Formula  System  Functional  Remark  Result
a-SiO$_{2}$ slab with 4.1 surface OH per nm²  reaction [C5H9O2]* + HfCl4 → Cl* + [C5H9O2]HfCl3 at a full inhibitor layer of pivalic acid (bound by tBuCOOH + OH* → C5H9O2* + H2O; 2.8 per nm²), less one molecule per cell,, 1.45 nm² cell, gas at 10 Pa  transition-state theory on r²SCAN+rVV10  not checked against measurements; one patch of a glass that a learned potential made; the slab has a lower form; with estimated vibrations  lg(r$_{net}$ / s⁻¹) per site, competing pathways excluded, T = 150 °C -5.3; lg(r$_{net}$ / s⁻¹) per site, competing pathways excluded, T = 250 °C -3.6; lg(r$_{net}$ / s⁻¹) per site, competing pathways excluded, T = 350 °C -3.1
bare tungsten(110)  reaction acetone → C3H5O* + H* (by C-H scission), 1.13 nm² cell, gas at 10 Pa  transition-state theory on optB88-vdW//r²SCAN+rVV10  r2SCAN+rVV10 missed its lab check on sticking probabilities; the adsorbed molecule has a nearly broken bond  lg(r$_{net}$ / s⁻¹) per site, competing pathways excluded, T = 150 °C 4.5; lg(r$_{net}$ / s⁻¹) per site, competing pathways excluded, T = 250 °C 4.5; lg(r$_{net}$ / s⁻¹) per site, competing pathways excluded, T = 350 °C 4.4; lg(r$_{net}$ / s⁻¹) per site, competing pathways excluded, T = 450 °C 4.4
amorphous Si3N4 with 4.3 NH2 and 4.3 NH per nm²  reaction MoCl5 → MoCl5* (in which the surface's Si-N bond parts), 1.16 nm² cell, gas at 10 Pa  transition-state theory on HSE06-D3(BJ)//r²SCAN+rVV10  r2SCAN+rVV10 missed its lab check on sticking probabilities; includes a surface proton's move; its edge-sharing tetrahedra may be unusually reactive; one patch of a glass that a learned potential made; the product can fall back, so it assumes a further step that takes 1 s; the slab has a lower form; with estimated vibrations  lg(r$_{net}$ / s⁻¹) per site, competing pathways excluded, T = 150 °C -10.8; lg(r$_{net}$ / s⁻¹) per site, competing pathways excluded, T = 250 °C -8.7; lg(r$_{net}$ / s⁻¹) per site, competing pathways excluded, T = 350 °C -7.3; lg(r$_{net}$ / s⁻¹) per site, competing pathways excluded, T = 450 °C -6.3
a-HfO$_{2}$ slab with 6.7 surface OH per nm²  reaction O-H* + Hf(NEtMe)4 → O-Hf(NEtMe)3* + HNEtMe (Hf(NEtMe)4 = tetrakis(ethylmethylamido)hafnium) at a full inhibitor layer of aniline (bound by aniline + OH* → C6H6N* + H2O; 4.2 per nm²), 1.19 nm² cell, gas at 10 Pa  transition-state theory on r²SCAN+rVV10  not checked against measurements; a surface atom is drawn up, over an unknown barrier; an unconfirmed saddle; crowded by its periodic images; one patch of a glass that a learned potential made; with estimated vibrations  lg(r$_{net}$ / s⁻¹) per site, competing pathways excluded, T = 150 °C -24.0; lg(r$_{net}$ / s⁻¹) per site, competing pathways excluded, T = 250 °C -20.8; lg(r$_{net}$ / s⁻¹) per site, competing pathways excluded, T = 350 °C -18.6
(2×2)-O/Ru(0001) with 1/4 ML of O at hcp sites  reaction MoF6 → MoF5* + F*, 1.01 nm² cell, gas at 10 Pa  transition-state theory on optB88-vdW//r²SCAN+rVV10  r2SCAN+rVV10 missed its lab check on sticking probabilities; a structure isn't fully relaxed; the product can fall back, so it assumes a further step that takes 1 s  lg(r$_{net}$ / s⁻¹) per site, competing pathways excluded, T = 150 °C 4.2; lg(r$_{net}$ / s⁻¹) per site, competing pathways excluded, T = 250 °C 3.0; lg(r$_{net}$ / s⁻¹) per site, competing pathways excluded, T = 350 °C 0.6; lg(r$_{net}$ / s⁻¹) per site, competing pathways excluded, T = 450 °C -1.1
a-Al$_{2}$O$_{3}$ slab with 7.2 surface OH per nm²  reaction MoOF4 → MoOF3* + F* at a full inhibitor layer of (dimethylamino)trimethylsilane (bound by SiMe3(NMe2) + H* → SiC3H9* + C2H7N; 2.7 per nm²), less one molecule per cell,, 1.11 nm² cell, gas at 10 Pa  transition-state theory on rev-vdW-DF2//r²SCAN+rVV10  not checked against measurements; no saddle was found; one patch of a glass that a learned potential made; the product can fall back, so it assumes a further step that takes 1 s; the products lie above the transition state; the slab has a lower form; with estimated vibrations  lg(r$_{net}$ / s⁻¹) per site, competing pathways excluded, T = 250 °C -7.5; lg(r$_{net}$ / s⁻¹) per site, competing pathways excluded, T = 400 °C -9.0; lg(r$_{net}$ / s⁻¹) per site, competing pathways excluded, T = 550 °C -9.9
bare copper(111)  reaction SiMe2(C2H4CF3)(NMe2) → C7H15F3NSi* + H* (by C-H scission; SiMe2(C2H4CF3)(NMe2) = (dimethylamino)dimethyl(3,3,3-trifluoropropyl)silane), 0.88 nm² cell, gas at 10 Pa  transition-state theory on optB88-vdW//r²SCAN+rVV10  r2SCAN+rVV10 missed its lab check on sticking probabilities; assumes that the H is carried off; crowded by its periodic images  lg(r$_{net}$ / s⁻¹) per site, competing pathways excluded, T = 150 °C -0.3; lg(r$_{net}$ / s⁻¹) per site, competing pathways excluded, T = 250 °C -0.6; lg(r$_{net}$ / s⁻¹) per site, competing pathways excluded, T = 350 °C -0.8; lg(r$_{net}$ / s⁻¹) per site, competing pathways excluded, T = 450 °C -0.9